Computed values

| compound | space group | case | theory | remark | result |
|---|---|---|---|---|---|
| LaLuO2Te | No. 107 | - | SevenNet-l3i5 (machine-learned potential) | - | c11 141.7 GPa; c12 47.44 GPa; c13 30.71 GPa; c33 89.49 GPa; c44 -5.37 GPa |
| TbAgCu4 | No. 216 | Pt_Ag, 1/4 substitution | DFT (PBEsol) | doubtful | average DOS within approximately ±0.4 eV of the Fermi level 1.499 states/eV per atom |